Computed values

- Pm-3m NiAl(110) on Im-3m Ta(110): r2SCAN+rVV10 work of separation 4.33 J/m², shortest distance across 2.66 Å, contact potential -0.08 eV
- interface between ScNi₂Ga and 4H-SiC(0001̄): r2SCAN meta-GGA interface energy 1.02 J/m²
- AlInAs₂(112) [P4̄m2] [zincblende (110)] with a B₆P(101̄1) [R3̄m] overlayer: r2SCAN+rVV10 work of separation 2.24 J/m², shortest distance across 2.11 Å, interface dipole 1.01 eV
- Pt(111)/thortveitite-type Sc₂Si₂O₇(110): r2SCAN+rVV10 (remark: this method failed a lab check: a work of adhesion's change between two substrates) work of separation 0.87 J/m², work of adhesion (at most twice the metal's surface energy) 0.87 J/m², contact angle 126 degrees
- SiGe(110) [F4̄3m] with an AlInP₂(100) [P4̄m2] [zincblende (110)] overlayer: r2SCAN+rVV10 work of separation 2.56 J/m², shortest distance across 2.28 Å, interface dipole -0.32 eV
- CaHI(001) [P4/nmm] with a Nb₃Pt(100) [Pm3̄n] overlayer: r2SCAN+rVV10 (remark: this method failed a lab check: work of separation) work of separation 0.58 J/m²
- interface between CoSi and Si(001), with interfacial Ti: r2SCAN with HSE06 band edges (remark: this method failed its lab check) electron barrier 0.47 eV, hole barrier 0.65 eV
- monolayer MoTe₂ covered by amorphous Hf₀.₆La₀.₄O₁.₈: r2SCAN meta-GGA (remark: a learned potential made the glass; this method failed its lab check) insulator density 7.774 g/cm³, insulator's optical permittivity 4.109
- MgV₂O₆(001) [C2/m] on top of NdNbO₄(110) [C2/c]: r2SCAN+rVV10 with HSE06 band edges (remark: 4f levels left out) valence offset (film less substrate) -0.24 eV, conduction offset (film less substrate) -1.44 eV
- CuAlTe₂(001) [I4̄2d] with a LaSeF(101̄0) [P6₃/mmc] overlayer: r2SCAN+rVV10 work of separation 0.31 J/m², shortest distance across 3.20 Å, interface dipole 0.01 eV
- MgSe/Hg0.1875Cd0.8125S on InP(001): HSE06 with spin–orbit coupling electron barrier from the first layer into the second -1.456 eV, hole barrier from the first layer into the second -0.341 eV, theoretical first layer's gap 3.524 eV, theoretical second layer's gap 1.727 eV
- Pnnm InS(100) on Pnma Sr2Ge(001): r2SCAN+rVV10 with HSE06 band edges valence offset (film less substrate) -1.56 eV, conduction offset (film less substrate) -0.45 eV